Calculations on copper indium diselenide [Pmm2] with DFT (PBE) yield a theoretical VBM–CBM gap of 0.0 eV. In experiments on CuInSe2 (phase not stated), the band gap is 1.04 eV (bulk material).